According to GGA-PBEsol, a neutral In vacancy (VIn) in Y3InN4 (Cmmm) (supercell of 32 atoms) has an average outward breathing displacement of the defect's nearest neighbours of 0.164 Å and a maximum change in position of a host atom of 0.181 Å.
According to r2SCAN+rVV10, a neutral Te vacancy (VTe) (next to 3 Sb and 3 Sc) in ScGeSbTe4 (R3m) (relative to the pure elements, supercell of 28 atoms) has a defect formation enthalpy ΔH_f of 2.97 eV.
At the r²SCAN level, the (010) surface of HfTiN (Cmmm) (11.2 Å film) shows a specific surface energy of 2.80 J/m^2.
According to GGA-PBEsol, Pt2Ga3 (0001) (P-3m1) (10.4 Å thin film) has a workfunction of 4.39 eV.
According to GGA-PBE, Zr4C3N (Pm-3m) has an a-axis length of 4.682 Å.
According to vdW-DF-C09, ZrSi2N4 (Pm) (remark: doubtful: it includes the strain energy of another functional's geometry) has an enthalpy of formation of -1.32 eV/atom.
At the HSE06@PBE level, a sheet of brucite H2MgO2 (P-3m1) (1 monolayer) shows an ionization potential (IP) of 5.92 eV.
At the GGA-PBEsol level, rock-salt NiO (001) (8.2 Å thin film) (remark: doubtful) shows a density of states within about 0.2 eV of the Fermi energy of 1.026 states/eV per atom.
At the DFT-LDA level, C-site O (OC) in TiMoC (P3m1) (dopant: O, 25%) shows a density of states within about 0.4 eV of the Fermi energy of 0.509 states/eV per atom.
According to MACE-MPA-0 (machine-learned potential), a neutral Pd-on-Al antisite (site 3 of 3) in PdZnAl6 (Pmmm) (32-atom cell, from the pure elements) has a defect formation enthalpy ΔH_f of -1.36 eV.
According to PW91, HfSi (10-10) (P6_3/mmc) (15.9 Å thin film) has a specific surface energy of 1.39 J/m^2.
At the GGA-PBEsol level, CoAl7 (P-6m2) shows an a-axis length of 2.814 Å and a c-axis lattice parameter of 17.62 Å.
According to MACE-MPA-0+D3(BJ) (machine-learned potential), Al2Ga2SbAs3 (Cmm2) has an enthalpy of formation of -0.28 eV/atom.
According to PET-OMat-S (machine-learned potential), a neutral In vacancy (site 3 of 3) in In3GaAl2N6 (P3m1) (36-atom cell, from the pure elements) has a defect formation enthalpy ΔH_f of 5.67 eV.
At the r²SCAN level, ordered Sn0.5Si0.25Ge0.25O2 (Pmmm) shows a mean atomic volume of 10.4 Å³/atom.
According to PBE0@PBE, the (11-20) surface of CdZnTe2 (P3m1) (4.4 Å film) has an ionization potential (IP) of 6.50 eV.